Simulation summary

1. AuFeCaP in P4/nmm: r2SCAN abs(m_spin) on Fe (SOC) 2.43 μ_B
2. Zn20Rh2U in Fd-3m: r2SCAN abs(m_spin) on U (SOC) 2.13 μ_B, spin contribution to the total magnetic moment with SOC 2.29 μB per formula unit
3. IrYbSb in Pnma: r2SCAN abs(m_spin) on Yb (SOC) 0.19 μ_B, spin contribution to the total magnetic moment with SOC 0.19 μB per formula unit
4. PuInCaCl6 in P-31c: r²SCAN+U abs(m_spin) on Pu (SOC) 4.56 μ_B, spin contribution to the total magnetic moment with SOC 4.86 μB per formula unit
5. OsPb2F8 in P-1: r²SCAN+rVV10 abs(m_spin) on Os (SOC) 0.92 μ_B
6. ThNiRbS3 in Cmcm: r²SCAN+rVV10 abs(m_spin) on Ni (SOC) 0.84 μ_B
7. UNiKTe3 in Cmcm: r²SCAN+rVV10 abs(m_spin) on Ni (SOC) 0.80 μ_B, abs(m_spin) on U (SOC) 2.00 μ_B
8. Cr3TeI6Br in P3m1: r²SCAN+U+rVV10 abs(m_spin) on Cr (SOC) 3.27 μ_B, abs(m_spin) on Te (SOC) 0.36 μ_B, spin contribution to the total magnetic moment with SOC 9.07 μB per formula unit
9. Sn2Pd2Eu in P4/nmm: r2SCAN abs(m_spin) on Eu (SOC) 6.81 μ_B
10. VCrLi4Te2O12 in P1: r2SCAN abs(m_spin) on Cr (SOC) 2.35 μ_B, spin contribution to the total magnetic moment with SOC 3.00 μB per formula unit
11. PuAg3Br2F6 in C2/m: r²SCAN+U abs(m_spin) on Pu (SOC) 2.62 μ_B, spin contribution to the total magnetic moment with SOC 2.85 μB per formula unit
12. PuI2F4 in P-1: r²SCAN+rVV10 abs(m_spin) on Pu (SOC) 3.67 μ_B, spin contribution to the total magnetic moment with SOC 4.12 μB per formula unit
13. Pt3RuNi4 in C2/m: r2SCAN abs(m_spin) on Ni (SOC) 0.93 μ_B, abs(m_spin) on Ru (SOC) 1.58 μ_B, abs(m_spin) on Pt (SOC) 0.35 μ_B, spin contribution to the total magnetic moment with SOC 6.14 μB per formula unit
14. NpPb2Cs3Se6 in C2/m: r²SCAN+rVV10 abs(m_spin) on Np (SOC) 2.61 μ_B
15. AuV2N in R-3m: r2SCAN abs(m_spin) on V (SOC) 0.79 μ_B
16. SnCr2Li2O6 in Cmce: r²SCAN+U abs(m_spin) on Cr (SOC) 2.43 μ_B
17. PuMnPbO5 in P-1: r²SCAN+U abs(m_spin) on Mn (SOC) 3.85 μ_B, abs(m_spin) on Pu (SOC) 2.21 μ_B, spin contribution to the total magnetic moment with SOC 6.90 μB per formula unit
18. NiYb2BaO5 in Immm: r²SCAN+U abs(m_spin) on Yb (SOC) 0.82 μ_B, abs(m_spin) on Ni (SOC) 1.58 μ_B
19. Pt2Ni7Ca3 in R-3m: r2SCAN abs(m_spin) on Pt (SOC) 0.15 μ_B, spin contribution to the total magnetic moment with SOC 2.98 μB per formula unit
20. Cr2MnTe4 in Fd-3m: r²SCAN+rVV10 abs(m_spin) on Mn (SOC) 4.27 μ_B, abs(m_spin) on Cr (SOC) 3.28 μ_B, spin contribution to the total magnetic moment with SOC 11.02 μB per formula unit
21. UCa2K3S6 in C2/m: r²SCAN+rVV10 abs(m_spin) on U (SOC) 1.10 μ_B, spin contribution to the total magnetic moment with SOC 0.93 μB per formula unit
22. PtNiBi2O6 in R3: r²SCAN+U abs(m_spin) on Ni (SOC) 1.67 μ_B
23. Ir6MnV in P4/mmm: r2SCAN abs(m_spin) on V (SOC) 0.46 μ_B, abs(m_spin) on Mn (SOC) 3.50 μ_B, abs(m_spin) on Ir (SOC) 0.13 μ_B, spin contribution to the total magnetic moment with SOC 3.08 μB per formula unit
24. UMnTe3 in Cmcm: r²SCAN+rVV10 abs(m_spin) on Mn (SOC) 4.28 μ_B, abs(m_spin) on U (SOC) 2.37 μ_B, spin contribution to the total magnetic moment with SOC 6.93 μB per formula unit